First-principles data

Formula & Symmetry & System & Theory & Remark & Result & lab value \\
\hline
rhombohedral barium hexafluoronickelate(IV) & R-3m & (01-12) slab, F termination above 2 F, from the bulk band edges & DFT-HSE06 & - & electron affinity 6.4 eV & - \\
PbUO4 & Pbcm & interstitial H & r²SCAN with HSE06 band edges & - & charge-state transition level (1+/0) referenced to the VBM 1.75 eV; charge-state transition level (1+/0) under the CBM 1.39 eV & - \\
Ti4SiN3 & P63/mmc & (0001) surface, ending in Ti over N and, on the other side, ending in Si over Ti & DFT-r2SCAN & - & average surface energy 2.87 J m⁻²; mean tensile surface stress averaged over in-plane directions 2.2 N/m & - \\
monoclinic hafnium(IV) selenite & P21/c & (001) slab, Se (out of SeO) termination above O, O (out of SeO) and O, from the bulk band edges & DFT-r2SCAN & - & ionization potential 6.9 eV & - \\
orthorhombic dicopper sulfate & Fddd & (011) slab, Cu termination above O, from the bulk band edges & r²SCAN+rVV10 & - & ionization potential 5.2 eV & - \\
Al2Ge2O7 & C2/c & (001) surface, ending in Al over 2 O, from the bulk band edges & DFT-HSE06 & - & ionization potential 8.0 eV & - \\
tetragonal LaMnSbO & P4/nmm & (101) slab, Sb termination above MnO, from the bulk band edges & DFT-HSE06 & - & electron affinity 3.7 eV & - \\
hexagonal Ta6O13(TeO3)2 & P63/m & V_Te defect, under the most favorable growth conditions for the defect & r²SCAN+rVV10 with HSE06 band edges & - & energy of formation for net charge -4 with the electron chemical potential at the VBM 11.19 eV & - \\
MgB4 & Pnma & Mg migration by the interstitial mechanism, path: the easiest & HSE06 on a learned potential's paths & - & diffusion barrier 0.28 eV & - \\
SrCa3Al8 & R3m & (10-11) surface, ending in Al over Ca, 3 Al, Ca, Al and Ca and, on the other side, ending in Sr over 3 Al & DFT-r2SCAN & - & average surface energy 0.92 J m⁻²; mean tensile surface stress averaged over in-plane directions 0.8 N/m & - \\
trigonal zinc monosulfide & P3m1 & (10-10) slab, Zn2S2 (out of Zn3S3) termination above Zn3S3, from the bulk band edges & DFT-r2SCAN & - & ionization potential 6.4 eV & ZnS (phase not stated): ionisation energy = 7.5 eV (photothreshold) \\
CoSnF6 & R-3 & (01-12) surface, ending in half a plane of F over 2 F and CoSn & r²SCAN+U & - & surface energy 0.4 J m⁻² & - \\
beta-gallium sesquioxide & C2/m & Ge_Ga–V_Ga pair & DFT-HSE06 & the host may rearrange around Ge_Ga–v_Ga(+1); another spin is within 0.1 eV & magnetic moment (q = +1) 3 Bohr magnetons & - \\
K2GeAs2 & Ibam & Al on Ge's site, in the growth that favours it most & r²SCAN+rVV10 with HSE06 band edges & further charges may be stable & energy of formation for net charge +1 with the electron chemical potential at the VBM 1.02 eV; energy of formation for net charge -1 with the electron chemical potential at the VBM 0.94 eV & - \\
orthorhombic V2NiRh3 & Cmmm & (110) slab, half a plane of Ni termination above Rh & DFT-r2SCAN & - & azimuthally averaged tensile surface stress 2.8 N/m & - \\
monoclinic ditin trisulfide & P21/m & (10-1) slab, SnS termination above S & r²SCAN+rVV10 & - & energy per unit area to cleave the crystal 21.9 meV/Å^2; azimuthally averaged tensile surface stress 0.3 N/m & - \\
orthorhombic ordered Sn0.25Ge0.75Te & Pmn21 & (010) slab, Ge termination above SnTe4 & r²SCAN+rVV10 & - & surface energy 0.3 J m⁻² & - \\
cubic CrRh3 & Pm-3m & (100) slab, 2 Rh termination above CrRh & DFT-r2SCAN & - & vacuum work function 4.9 eV & - \\
Hg0.939Pb0.061Te & F-43m & random alloy & r²SCAN+rVV10 & The cell didn't keep the structure that is given, since its atoms moved up to 2.0 Å from their sites, so its values are those of a distorted form; The semilocal gap was 0.24 eV narrower at other k-points than at the end members' valleys, so the gap is too wide by about that & average Hg–Te bond length 2.84 Å; average Pb–Te bond length 3.20 Å & - \\
monoclinic barium hexachloroplatinate(IV) & C2/c & K_Ba defect & r²SCAN+rVV10 with HSE06 band edges & further charges may be stable & zero-phonon line (ZPL) for electron capture at q = 0 2.13 eV; lattice reorganization energy λ (e⁻ capture, initial q = 0) 0.74 eV; mean phonon energy ħω for electron capture at q = 0 21 meV; HR factor S, lower limit (e⁻ capture, charge state 0) 35.7; classical barrier height Eb for radiationless electron capture at defect charge 0 0.66 eV; luminescence peak if a centre of charge 0 captures an electron radiatively 1.39 eV & - \\
trigonal Ba3SrTa2O9 & P-3m1 & (01-11) slab, half a plane of BaO termination above Ba, from the bulk band edges & DFT-r2SCAN & - & electron affinity -0.1 eV & - \\
orthorhombic VCrB3 & Cmcm & (131) slab, B termination above CrB2 & DFT-r2SCAN & - & surface energy 2.5 J m⁻² & - \\
diamond (carbon) & - & Ir_C defect & r²SCAN with HSE06 band edges & - & number of singly occupied orbitals in the +1 charge state 0.00; number of singly occupied orbitals in the 0 charge state 1; number of singly occupied orbitals in the -1 charge state 0.00 & - \\
hexagonal lanthanum sesquioxide & P-3m1 & Ge_La–N_O pair & DFT-r2SCAN & the host may rearrange around Ge_La–N_O(-2) & charge-state transition level (0/2-) referenced to the VBM 2.92 eV & - \\
α-MoB2 & P6/mmm & (0001) surface, ending in Mo over 2 B and, on the other side, ending in 2 B over Mo & DFT-r2SCAN & - & average surface energy 2.32 J m⁻²; mean tensile surface stress averaged over in-plane directions -1.9 N/m & - \\
trigonal SrMg5P4 & P-3m1 & (0001) slab, half a plane of Mg termination above P & DFT-r2SCAN & - & perpendicular relaxation of the outermost magnesium atoms away from the slab's central plane -0.74 Å & - \\
breyite (monocalcium silicate) & - & V_Si defect, Wyckoff 2i, x = 0.27, y = 0.77, z = 0.98, growth conditions giving the defect its lowest formation energy & r²SCAN with HSE06 band edges & further charges may be stable & energy of formation for net charge -4 with the electron chemical potential at the VBM 18.83 eV & - \\
trigonal bismuth(III) iodide & P-31m & - & DFT-HSE06 & - & calculated 1L band gap 3.27 eV & - \\
trigonal W3Se2S4 & P3m1 & (0001) slab, S termination above W, S, S, W, S and Se, from the bulk band edges & r²SCAN+rVV10 & - & electron affinity 4.3 eV & - \\
SrMgSbF & P4/nmm & (102) surface, ending in MgF over Sb & DFT-r2SCAN & - & perpendicular relaxation of the outermost magnesium atoms away from the slab's central plane 0.01 Å; perpendicular relaxation of the outermost fluorine atoms away from the slab's central plane -0.20 Å & - \\
D023-ZrGa3 & - & Ga_Zr–Zr_Ga double antisite, charge: 0 & DFT-r2SCAN & - & site-exchange energy for two neighboring atoms 2.39 eV & - \\
orthorhombic SrNi2Si2 & Cmcm & (001) slab, Si termination above 2 Ni and, on the other side, Sr termination above Si & DFT-r2SCAN & - & average surface energy 1.08 J m⁻²; mean tensile surface stress averaged over in-plane directions -0.2 N/m & - \\